Simulation summary

1. baddeleyite-type hafnia, carbon interstitial (Cᵢ), charge +3, spin 1/2, about C1 symmetry, nucleus: Hf with 7 O at 2.03 to 2.23 Å and 1 C at 2.62 Å, 2.62 Å from the atom with the most spin: DFT-HSE06 (remark: this charge is never the stable one; the isotropic part lacks core polarization) isotropic ¹⁷⁷Hf hyperfine coupling a 13.9 MHz, axial ¹⁷⁷Hf hyperfine coupling b (A∥ = a + 2b) -0.61 MHz
2. amorphous In-Ga-Zn oxide (In:Ga:Zn = 5:1:3), O atom (neighbours In at 2.07 Å (which has 6 O), Zn at 2.15 Å (5 O), In at 2.23 Å (6 O), In at 2.34 Å (6 O)), defect-free, quenched sample 2, 1 eV broadening, energy scale calibrated to ZnO's measured peak: LAK with a full core hole on r2SCAN geometries (remark: such values missed their lab check; a learned potential made the glass) onset of the O K-edge absorption (where the cross-section reaches 0.25 Mb) 531.15 eV, centroid of the O K-edge absorption (over 528 to 548 eV) 537.93 eV, peak energy of the O K-edge absorption (1st of 2 peaks) 532.6 eV, peak energy of the O K-edge absorption (2nd of 2 peaks) 538.7 eV
3. reaction Mo(PhMe)2(g) + 3 (CH3)3CNH2(g) → Mo(s) + 3 CH3C(CH2)CH3(g) + 3 CH3CN(g) + 4 C2H4(g): r2SCAN+rVV10//rev-vdW-DF2 (remark: this method missed its lab check, putting depositions too far uphill) electronic reaction energy 7.19 eV, reaction free energy with each gas at 1 bar (200 °C) 1.34 eV, reaction free energy with each gas at 1 bar (300 °C) 0.25 eV, reaction free energy with each gas at 1 bar (400 °C) -0.82 eV
4. rutile TiO2 with 1 Ge for Ti in 16 formula units, stress-free, space group Fmmm: HSE06 on r2SCAN+rVV10 geometries (remark: not checked against measurements) computed band gap 3.33 eV
5. carbon in Fd3̄m, substitutional potassium atom (K_C): DFT-HSE06 (remark: the host's gap may be too narrow) transition level above valence band (+1/0) 2.10 eV, transition level below conduction band (+1/0) 3.20 eV, transition level above valence band (0/-1) 3.11 eV, transition level below conduction band (0/-1) 2.19 eV, transition level above valence band (-1/-2) 4.41 eV, transition level below conduction band (-1/-2) 0.89 eV
6. supported Ni_5 cluster on a single layer of MoSe₂, most stable configuration found, no reaction with the surface: DFT-PBEsol (remark: the same calculation in r2SCAN+rVV10 missed its lab check; rests on an intact structure that is metastable against reacting with the surface) binding energy per atom against isolated adatoms (positive if bound) 0.06 eV, energy to detach one atom as an isolated adatom 0.06 eV, energy per atom relative to the bulk metal 1.80 eV, binding energy per atom against free atoms (positive if bound) 3.66 eV, energy to split into adsorbed clusters of 3 and 2 atoms 0.24 eV
7. the gas-phase ion-pair formation e⁻ + SiHFI → SiHF⁺ + I⁻ + e⁻: CCSD(T)//ωB97X-D3(BJ) (remark: not checked against measurements) thermochemical threshold energy at 0 K 8.35 eV
8. XeF₂ on Ru(0001)-(1×1)-H with H in fcc hollow sites, coverage 0.99 per nm², reacted: split into Xe (unbound), F (on Ru) and HF (with H from the surface, unbound), 2 Xe-F bonds opened: vdW-DF2 (remark: not checked against measurements; other products may be lower) reactive adsorption energy from the gas (negative if exothermic) -4.15 eV
9. NH₂/NH-terminated amorphous Si₃N₄ (4.3 NH₂/nm², 4.3 NH/nm²), MoO2Cl2 adsorbed on a full inhibitor layer of benzotriazole (bound by benzotriazole + NH2* → C6H4N3* + NH3; 3.4 per nm²), cell footprint 1.16 nm²: ωB97M-V//r2SCAN+rVV10 (remark: not checked against measurements; one patch of a glass that a learned potential made; the slab has a lower form) molecular adsorption energy (negative if bound) -0.88 eV
10. platinum in Fm3̄m, Ni solute atom at an Pt lattice site, coherent TB on (111),: DFT-r2SCAN Bader charge of Ni (on the site nearest the fault plane) 0.63 e, distance from Ni to its nearest atom (on the site nearest the fault plane) 2.703 Å, Bader charge of Ni (far from the fault) 0.64 e, distance from Ni to its nearest atom (far from the fault) 2.723 Å, relaxation volume (far from the fault) -3.2 Å³
11. wurtzite aluminum nitride in P6₃mc, boron–vacancy defect pair (B_Al–Vac_N), q = +3: DFT-r2SCAN (remark: such values missed their lab check) initial-state N 1s binding-energy shift from the perfect crystal (mean over 3 atoms 2.0 Å from the defect's centre) 2.17 eV, initial-state N 1s binding-energy shift from the perfect crystal (mean over 2 atoms 3.3 Å from the defect's centre) 1.73 eV, initial-state N 1s binding-energy shift from the perfect crystal (one atom 5.3 Å from the defect's centre) 1.80 eV
12. surface reaction hfac(ads) + H₂O(ads) → Hhfac(ads) + OH(ads) on Ir(211), Hhfac: hexafluoroacetylacetone (enol), hfac: hexafluoroacetylacetonate: harmonic transition-state theory on r2SCAN+rVV10//rev-vdW-DF2 (remark: the same calculation in rev-vdW-DF2 missed its lab check on barriers) log10 of the forward rate constant in s⁻¹ (200 °C, per site at unit coverages) 10.1, log10 of the forward rate constant in s⁻¹ (300 °C, per site at unit coverages) 10.2, log10 of the forward rate constant in s⁻¹ (400 °C, per site at unit coverages) 10.3, log10 of the backward rate constant in s⁻¹ (300 °C, per site at unit coverages) 8.3
13. amorphous In-Ga-Zn oxide (In:Ga:Zn = 1:3:6), Zn atom (bonded to 4 O; 3.37 Å from the defect) at interstitial H (charge -1; as H on metal; nearest metals Ga at 1.6 Å, Zn at 1.9 Å, Zn at 2.6 Å, Ga at 2.7 Å and Ga at 3.1 Å): DFT-r2SCAN (remark: not checked against measurements; a learned potential made the glass; usually not the lowest form at this charge; without the cell's charged background, about 0.2 eV higher per unit of positive charge; with the core hole its sign may differ) initial-state Zn 1s binding-energy shift (relative to its element's mean in the defect-free film) 0.21 eV, initial-state Zn 1s binding-energy shift (relative to the same atom without the defect) 0.07 eV
14. sinoite (disilicon dinitride oxide), boron at the silicon position (B_Si), charge +1, spin 1, about C1 symmetry, nucleus: Si with 1 O at 1.60 Å and 3 N at 1.70 to 1.82 Å, 1.82 Å from the atom with the most spin: DFT-HSE06 (remark: the isotropic part lacks core polarization) isotropic ²⁹Si hyperfine coupling a 13.5 MHz, axial ²⁹Si hyperfine coupling b (A∥ = a + 2b) 0.22 MHz
15. germanium-doped 4H-SiC (P6_3mc) with [Ge_Si] = 3.8×10²⁰ cm⁻³ (0.781% of that sublattice), periodically repeated neutral dopants, h site coordinated by 4 C, r2SCAN lattice constants of the pristine host, site symmetry 3m, no SOC: LAK on r2SCAN geometries (remark: not checked against measurements; another form is close in energy, and other methods may prefer it) number of free carriers per dopant in the host's bands 0.00
16. gas-phase dissociative ionization e⁻ + HtBu-amd → (CH3)2CNHC(CH3)NC(CH3)3 + CH3⁺ + 2 e⁻, parent molecule: N,N'-di-tert-butylacetamidine: ωB97M-V//ωB97X-D3(BJ) thermochemical threshold energy at 0 K 13.27 eV